According to r²SCAN, ordered Al0.75Ga0.25O (#1) (-2.4% strain applied along the [001] axis) has a lowest optical phonon at the zone centre (negative if imaginary) of 134.1 cm⁻¹, a mean electronic relative permittivity of 3.869 and a long-wavelength refractive index (mean over directions) of 1.967.

At the PET-OMat-S (machine-learned potential) level, Ti3Mn2Fe (P4/mmm) (-3% biaxial strain in the (001) plane) shows a lowest optical phonon at the zone centre (negative if imaginary) of 113.7 cm⁻¹.

According to PET-OMat-S (machine-learned potential), KGdTe2 (#166) (-0.8% strain applied along the [0001] axis) has a lowest optical phonon at the zone centre (negative if imaginary) of 83.14 cm⁻¹.

According to SevenNet-0 (machine-learned potential), Hf3C2N (#164) (shear strain of +1.8% between the [0001] and [1-100] directions) has a lowest optical phonon at the zone centre (negative if imaginary) of 84.70 cm⁻¹.

According to LDA, ordered In0.5Ga0.5S (#11) has a lowest optical phonon at the zone centre (negative if imaginary) of 34.22 cm⁻¹.

At the r²SCAN level, Al5P3BiSb (#160) (shear strain of +5.4% between the [1-100] and [0001] directions) shows a lowest optical phonon at the zone centre (negative if imaginary) of 34.58 cm⁻¹.

At the PBEsol level, BaPt2Ga2 (#139) shows a lowest optical phonon at the zone centre (negative if imaginary) of 76.24 cm⁻¹, a resistivity from phonons at 300 K (in the basal plane) of 18.45 μΩ cm, a resistivity from phonons at 300 K (along c) of 44.14 μΩ cm, an electron-phonon coupling constant λ of 0.572 and an electrons' mean free path at 300 K of 5.307 nm.

At the MACE-MPA-0 (machine-learned potential) level, Pt5Cd (C2/m) (on the lattice of Pt5Zn) shows a lowest optical phonon at the zone centre (negative if imaginary) of 81.98 cm⁻¹.

According to r²SCAN, ZnGa2SiN4 (I-42m) has a lowest optical phonon at the zone centre (negative if imaginary) of 187.5 cm⁻¹, a mean lattice thermal conductivity at 300 K of 72.55 W/(m K), a lattice thermal conductivity across the c axis at 300 K of 73.45 W/(m K), a lattice thermal conductivity along the c axis at 300 K of 70.74 W/(m K) and a mean lattice thermal conductivity at 300 K with a single isotope of each element of 78.73 W/(m K).

According to r²SCAN, TaCo2Al (#225) (-0.75% (001) biaxial strain) has a lowest optical phonon at the zone centre (negative if imaginary) of 204.7 cm⁻¹.

According to PBEsol, ZnAgRhH6 (#216) has a lowest optical phonon at the zone centre (negative if imaginary) of -503.9 cm⁻¹, a mean electronic relative permittivity of 8.228, a long-wavelength refractive index (mean over directions) of 2.869 and a birefringence (extraordinary less ordinary index) of 0.000.

At the PBEsol level, NbPtCu4 (#216) shows a lowest optical phonon at the zone centre (negative if imaginary) of 100.8 cm⁻¹.

According to r²SCAN, MgCdZn2S4 (#8) (+2.4% (001) biaxial strain, out-of-plane dimension fixed) has a lowest optical phonon at the zone centre (negative if imaginary) of 61.23 cm⁻¹, a mean electronic relative permittivity of 4.991 and a long-wavelength refractive index (mean over directions) of 2.234.

At the PBEsol level, wurtzite gallium nitride (#186) shows a lowest optical phonon at the zone centre (negative if imaginary) of 136.4 cm⁻¹, a mean electronic relative permittivity of 5.905, a mean lattice thermal conductivity at 300 K of 224.1 W/(m K), a lattice thermal conductivity across the c axis at 300 K of 226.7 W/(m K), a lattice thermal conductivity along the c axis at 300 K of 219.0 W/(m K) and a mean lattice thermal conductivity at 300 K with a single isotope of each element of 304.4 W/(m K). In the lab, it shows an electronic permittivity of 5.35 (wurtzite, high-frequency), a thermal conductivity of 1.95 W/(cm K), a thermal conductivity of 2 W/(cm K), or 200 W/(m K) (single crystal, 1e+18 carriers per cm³, in the basal plane, 298 K, n-type, laser flash) and a thermal conductivity of 2 W/(cm K) (single crystal, 1e+18 carriers per cm³, along c, 298 K, n-type, laser flash).

At the r²SCAN level, HgSnCl6 (R-3) shows a lowest optical phonon at the zone centre (negative if imaginary) of 44.45 cm⁻¹.

At the LDA level, AgIn2AsS2 (#119) shows a lowest optical phonon at the zone centre (negative if imaginary) of 37.41 cm⁻¹.

According to PET-OMat-S (machine-learned potential), Ta4WV (#123) has a lowest optical phonon at the zone centre (negative if imaginary) of 44.28 cm⁻¹.

According to HSE06, Ti4PdHg (#123) (in the Zr4PdHg lattice) has a lowest optical phonon at the zone centre (negative if imaginary) of 35.36 cm⁻¹.

According to r²SCAN, rutile SnO2 (P42/mnm) (-2% biaxial strain in the (110) plane) has a lowest optical phonon at the zone centre (negative if imaginary) of 83.23 cm⁻¹, a mean lattice thermal conductivity at 300 K of 47.35 W/(m K), a lattice thermal conductivity across the c axis at 300 K of 40.11 W/(m K), a lattice thermal conductivity along the c axis at 300 K of 61.84 W/(m K) and a mean lattice thermal conductivity at 300 K with a single isotope of each element of 50.19 W/(m K). In the lab, unstrained SnO2 (P42/mnm) shows a thermal conductivity of 30.3 W/(m K) (ceramic, 311 K, 98% SnO2, bulk density 6.62 g/cm3). In the lab, unstrained SnO2 (rutile, P42/mnm) shows a thermal conductivity of 55 W/(m K) (in the basal plane). In the lab, unstrained SnO2 (tetragonal, P42/mnm) shows a thermal conductivity of 51.4 W/(m K) (single crystal, along c, 298 K, laser flash).

According to PBEsol+D3, Ca4AsSbO (I4mm) has a lowest optical phonon at the zone centre (negative if imaginary) of 89.51 cm⁻¹.

At the PBEsol level, RhIn2 (#225) (in the AuIn2 lattice) shows a lowest optical phonon at the zone centre (negative if imaginary) of 113.0 cm⁻¹, an electron-phonon coupling constant λ of 0.413 and an electrons' mean free path at 300 K of 9.256 nm.

At the SevenNet-0 (machine-learned potential) level, GaInSSe (#160) shows a lowest optical phonon at the zone centre (negative if imaginary) of 43.98 cm⁻¹.

According to PET-MAD-S 1.6 (machine-learned potential), Cd2HfO4 (#12) (+1.5% (001) biaxial strain) has a lowest optical phonon at the zone centre (negative if imaginary) of 58.00 cm⁻¹.

At the HSE12+SOC level, B2 AuMg (+2.25% (001) biaxial strain, out-of-plane dimension fixed) shows a lowest optical phonon at the zone centre (negative if imaginary) of 180.3 cm⁻¹.

At the rVV10 level, TiTeH2 (#166) (in the HfTeH2 lattice) shows a lowest optical phonon at the zone centre (negative if imaginary) of -212.6 cm⁻¹.

According to Stillinger-Weber (force field), HgZn2CdSSe3 (#8) (+1.5% (001) biaxial strain) has a lowest optical phonon at the zone centre (negative if imaginary) of 62.43 cm⁻¹.

According to PBEsol, TiZr4Zn3 (#123) has a lowest optical phonon at the zone centre (negative if imaginary) of 69.90 cm⁻¹, a resistivity from phonons at 300 K (in the basal plane) of 58.39 μΩ cm, a resistivity from phonons at 300 K (along c) of 127.9 μΩ cm, an electron-phonon coupling constant λ of 0.821 and an electrons' mean free path at 300 K of 3.462 nm.

According to PBEsol, InGaPSb (#160) (in the InGaAsSb lattice) has a lowest optical phonon at the zone centre (negative if imaginary) of 32.56 cm⁻¹.

According to WC, AgNaSn2I6 (#146) has a lowest optical phonon at the zone centre (negative if imaginary) of 23.58 cm⁻¹.

At the SevenNet-0 (machine-learned potential) level, chalcopyrite ZnGeP2 (I-42d) (+0.5% biaxial strain in the (110) plane) shows a lowest optical phonon at the zone centre (negative if imaginary) of 89.05 cm⁻¹.

According to PET-OMat-S (machine-learned potential), rhombohedral bismuth ferrite (#161) (+1% (10-10) biaxial strain) has a lowest optical phonon at the zone centre (negative if imaginary) of 82.10 cm⁻¹.

At the r²SCAN level, CuGeAs2 (#122) shows a lowest optical phonon at the zone centre (negative if imaginary) of 77.25 cm⁻¹.